amorphous HfO2 capacitor with TaN(001) electrodes and 4.8 excess O atoms per nm², interstitial O (2.2 Å into the amorphous HfO2 from the electrode's outer plane; nearest its centre are O at 0.0 Å, Ta at 2.0 Å and Hf at 2.0 Å) in a stack; PBEsol on r2SCAN geometries (remark: atoms' shifts narrowly missed their lab check; one small model of the interface; the stack has a lower, rebuilt form); defect-induced initial-state ΔE_B(O 1s) for one atom at a distance of 2.6 Å from the defect center: 0.09 eV; defect-induced initial-state ΔE_B(N 1s) for one atom at a distance of 2.9 Å from the defect center: -0.20 eV; defect-induced initial-state ΔE_B(O 1s) for one atom at a distance of 2.9 Å from the defect center: 0.07 eV; defect-induced initial-state ΔE_B(N 1s) for one atom at a distance of 3.2 Å from the defect center: 0.06 eV; defect-induced initial-state ΔE_B(O 1s) for one atom at a distance of 3.3 Å from the defect center: -0.15 eV; defect-induced initial-state ΔE_B(Hf 4f) for one atom at a distance of 3.4 Å from the defect center: -0.24 eV
Rh(111) with its terrace covered by 1.0 Br per nm², etch step *Rh + *Br → RhBr(g) (the Rh is an adatom, and takes Br from the terrace), 0.99 nm^2 surface supercell; r2SCAN+rVV10 (remark: not checked against measurements; r2SCAN+rVV10's magnetism here may be an artefact); reaction energy to the adsorbed products, before desorption: 0.00 eV
a free-standing (112) film of 8 cation layers cut from tetragonal (P42/nmc) ZrO2, indexed on a 3.6 × 3.6 × 5.2 Å cell, with 1 NH3 taken up on each face per 37 Å² cell; one-shot HSE06 on r2SCAN+rVV10 orbitals and geometries (remark: not checked against measurements; it may have no barrier to the lower form; sensitive to the arrangement of H; only metastable); ΔIP vs. bare film (bulk VBM reference, mean of both surfaces): 1.08 eV
Ni2Al3 [P-3m1, No. 164], 0.2 at.% Ni-rich; PBEsol + transition-state theory with r2SCAN vibrations (remark: the same calculation in r2SCAN missed its lab check on diffusion in compounds; leaves out a mechanism that could be faster; a lower path may exist); E_a(Ni, ⊥ c, 300 °C) for net transport, non-tracer: 2.50 eV; lg(D_⊥c/(cm²/s)) of Ni, net-transport non-tracer diffusivity, T = 100 °C: -36.5; lg(D_⊥c/(cm²/s)) of Ni, net-transport non-tracer diffusivity, T = 300 °C: -24.8; lg(D_⊥c/(cm²/s)) of Ni, net-transport non-tracer diffusivity, T = 400 °C: -21.5
amorphous SiO2 after drying, with 1.4 free OH/nm² and exposed, strained Si centers, C atom (in C2H4O; bonded to H, O and C, and to O of the surface) of reacted MeCHO (inserted into a surface Si-O bond), coverage 0.69 × 10¹⁴ cm⁻²; HSE06 ΔSCF on r2SCAN+rVV10 geometries (remark: not checked against measurements; one small patch, and a learned potential made the glass; the surface is metastable, as it has a lower form; other products may be lower); core-level C 1s binding-energy shift (relative to C bonded to H, O and C in gaseous MeCHO): -0.13 eV
amorphous Al2O3 with 7.2 OH per nm², reaction O-H* + MoO2Cl2 → O-MoO2Cl* + HCl at a full inhibitor layer of ethanethiol (bound by EtSH + OH* → C2H5S* + H2O; 4.5 per nm²), less one molecule per cell,, 1.11 nm² cell, gas at 10 Pa; transition-state theory on r2SCAN+rVV10 (remark: not checked against measurements; one patch of a glass that a learned potential made; the slab has a lower form; with estimated vibrations); Arrhenius activation energy for reaction from the adsorbed state (400 °C): 0.60 eV; log₁₀ of the Arrhenius prefactor for the surface reaction starting from the adsorbed state, in s⁻¹, at 400 °C: 13.2; log10[k(400 °C)/s⁻¹] for the adsorbed precursor state reacting: 8.7; log k_b (base 10, backward reaction, s⁻¹) at 400 °C: 11.2; log10 of the reactive uptake coefficient at 400 °C: -0.8
Mg adatom on free-standing graphene with a F-passivated six-atom pore (one ring missing), one F on each of the 6 rim atoms; RPBE on r2SCAN+rVV10 geometries (remark: not checked against measurements; a trap on the path costs more to leave); barrier to cross the sheet from its landing position: 0.07 eV
OH-covered Cu2O(100) (5.6 bridging OH per nm²), a model for native Cu oxide, reaction C6H11O* + H2 → C6H12O + H* at a full inhibitor layer of 3-hexyne (bound by hexyne + H* → C6H11*; 2.8 per nm²), 1.43 nm² surface unit cell, gas-phase pressure of 10 Pa; transition-state theory on optB88-vdW//r2SCAN+rVV10 (remark: r2SCAN+rVV10 missed its lab check on layers' densities and losses; an unconfirmed saddle; with estimated vibrations); Arrhenius activation energy for reaction from the adsorbed state (250 °C): 1.04 eV; log10[k(250 °C)/s⁻¹] for the adsorbed precursor state reacting: 1.8; log10 of the reactive uptake coefficient at 250 °C: -11.3
4H-silicon carbide [P63mc, No. 186], Ir-for-Si substitution, energetically preferred configuration in each charge state; DD-r2SCAN (remark: not checked against measurements); lowest eigenvalue of the elastic dipole tensor in charge state -1, with the Fermi level at the VBM (positive for lattice expansion): 4.8 eV; intermediate principal value of the elastic dipole tensor (positive = expansive) for charge state -1, Fermi level at the VBM: 10.5 eV; elastic dipole tensor, max. principal value (q = -1, E_F at VBM, > 0 for expansion): 15.7 eV
amorphous In-Ga-Zn oxide (In:Ga:Zn = 1:3:2), Ga atom (bonded to 4 O at 1.82 to 1.86 Å) (the highest in coupling of 3 such), defect-free, quenched sample 7; r2SCAN (remark: such values missed their lab check; a learned potential made the glass); ⁷¹Ga quadrupolar coupling constant C_Q: 11.2 MHz; asymmetry parameter η of the electric field gradient tensor: 0.51
single Ge atom adsorbed on free-standing puckered GeSe monolayer; dielectric-dependent range-separated hybrid r2SCAN (remark: a charge is only barely stable); thermodynamically stable charge state with the Fermi level at mid-gap: 0.00 e; highest stable charge state: 2 e; minimum stable defect charge q_min: -2 e
amorphous Si3N4 with 4.3×10¹⁴ cm⁻² NH2 and 4.3×10¹⁴ cm⁻² NH, reaction [C2H4S2]H* + MoCl5 → [C2H4S2]MoCl4* + HCl at a full inhibitor layer of 1,2-ethanedithiol (bound by ethanedithiol + NH2* → C2H5S2* + NH3; 3.4 per nm²), 1.16 nm² surface unit cell, gas-phase pressure of 10 Pa; transition-state theory on optB88-vdW//r2SCAN+rVV10 (remark: not checked against measurements; its edge-sharing tetrahedra may be unusually reactive; one patch of a glass that a learned potential made; the reference layer relaxed to a lower form; the slab has a lower form; with estimated vibrations); log10 of the net turnover frequency in s⁻¹ at 250 °C, neglecting competing reactions: 3.1; log10 of the net turnover frequency in s⁻¹ at 400 °C, neglecting competing reactions: 2.2; log10 of the net turnover frequency in s⁻¹ at 550 °C, neglecting competing reactions: 1.7
gas-phase ion-pair process e⁻ + NiCl(NH2) → NiCl⁺ + NH2⁻ + e⁻; PBE0-D3(BJ)//ωB97X-D3(BJ) (remark: not checked against measurements); thermodynamic threshold energy at 0 K: 11.69 eV
third transition state in the aqueous cleavage of the Si-Cl bond of SiCl3-Cl by water (helped by HF), 3 further explicit waters, etchant at 1 mol/L, associative path; at this point: Si-F breaks and 2 H transfers; B3LYP-D4/C-PCM; interatomic distance r(Si-Cl) for the bond to the departing group: 2.179 Å; imaginary frequency magnitude: 130 cm-1
bare (110) face of tungsten, reaction [C2H5O]* + Hf(NEtMe)4 → NEtMe* + [C2H5O]Hf(NEtMe)3 (Hf(NEtMe)4 = tetrakis(ethylmethylamido)hafnium) at a full inhibitor layer of ethanol (bound by EtOH → C2H5O* + ½ H2; 6.7 per nm²), simulation cell cross-section 1.48 nm²; r2SCAN+rVV10 (remark: not checked against measurements; a structure isn't fully relaxed; an inhibitor lifts off the surface, over an unknown barrier; from a constrained structure, not a true saddle); transition-state energy relative to the separated reactants: 4.05 eV; E_TS − E_IS, with the adsorbed state as initial state (IS): 4.86 eV
the reaction AlCl2I* → AlClI* + Cl* on Al-terminated θ-CuAl2(001); RPBE//rev-vdW-DF2; activation barrier relative to the adsorbed reactant: 0.35 eV; transition-state energy referenced to the vapor-phase reactant: -0.88 eV
a (111) superlattice of perovskite SrTiO3 and SrHfO3, 1 and 3 cation planes in turn, stress-free; LDA (remark: not checked against measurements); total energy minus the combined energy of 0.25 SrTiO3 and 0.75 SrHfO3, each in the perovskite structure: 56.9 meV per formula unit
fluorosilicate glass (SiOF) with 7% F (modelled as Si36F8O68), reaction Si-O + NH3 → Si-NH2 + H-O of one molecule with one Si-O bond, at one 1.62 Å bond picked as typical, with the attacked Si bonded to 4 O, and the leaving O to 2 Si at an angle of 150° to the bond; transition-state theory on r2SCAN+rVV10 (remark: not checked against measurements; the glass is a bond-switching model; may be several orders of magnitude too high; no tunnelling or back reaction); log10 of the rate constant in s⁻¹ from the pre-reaction complex at 25 °C: -20.2; log10 per-bond rate (s⁻¹, equilibrated with 1 bar of gas, 25 °C): -21.2
tantalum mononitride [P-6m2, No. 187], oxygen atoms randomly occupying nitrogen lattice sites, defect-to-lattice-site ratio 2.9:100, corresponding to 6% of the nitrogen positions; r2SCAN on PBEsol geometries; estimated relative weight of Ta states in the Fermi-level PDOS: 100 %; estimated relative weight of N states in the Fermi-level PDOS: 0.0 %; estimated relative weight of O states in the Fermi-level PDOS: 0.0 %
the gas-phase reaction [TaF5]2 → 2 TaF5; ωB97M-V//PBE0-D3(BJ) (remark: not checked against measurements); ΔH_diss at 298 K: 109.3 kJ/mol; Gibbs energy change on reaction at 298 K and 1 bar: 57 kJ/mol; Gibbs energy change on reaction at 500 K and 1 bar: 19 kJ/mol; Gibbs energy change on reaction at 700 K and 1 bar: -17 kJ/mol
Al(C2H5)2I adsorbed on Al-terminated γ-TiAl(110); r2SCAN+rVV10//rev-vdW-DF2 (remark: the same calculation in rev-vdW-DF2 missed its lab check on binding energies; some starts fell apart, so it may be short-lived; the slab's lower magnetic state isn't used); harmonic Gibbs free energy of adsorption at 10 Pa and 200 °C: -0.20 eV; harmonic Gibbs free energy of adsorption at 10 Pa and 300 °C: 0.09 eV; harmonic Gibbs free energy of adsorption at 10 Pa and 400 °C: 0.38 eV
HfZrO4 [Pc], vacancy of Zr next to interstitial H, polar orthorhombic phase, Hf and Zr in alternate (001) planes, charge -1, C1 symmetry; HSE06 at r2SCAN's lattice; H-O bond distance at the defect site: 0.972 Å; H···O distance from the defect H atom to the nearest acceptor it points toward: 2.11 Å; O-O bond distance at the defect site: 1.454 Å
GaAs [F-43m], ordered alloy with Zn on 1 of 8 Ga sites, neutral Ga7ZnAs8 cell of symmetry F-43m, in shear on (111) along [11-2], other stresses relaxed; PBEsol; true stress in shear at 1.4% strain: 0.36 GPa; true stress in shear at 3.5% strain: 0.89 GPa; true stress in shear at 7% strain: 1.72 GPa; true stress in shear at 10.5% strain: 2.51 GPa; true stress in shear at 14% strain: 3.19 GPa; true stress in shear at 17.5% strain: 3.77 GPa
amorphous InGaZnO4 cooled from the melt at 3 K/ps, Zn atom (bonded to 4 O; to 5 O without the defect; 2.79 Å from the defect) at an O vacancy (charge 0; the missing O was bonded to 1 In, 1 Ga and 1 Zn; nearest metals In at 1.7 Å, Zn at 2.0 Å, Ga at 2.1 Å, Zn at 2.8 Å and Ga at 3.1 Å); HSE06 on r2SCAN geometries (remark: such values missed their lab check; a learned potential made the glass; it may ionize in a larger cell); ⁶⁷Zn quadrupole coupling constant (C_Q): 20.4 MHz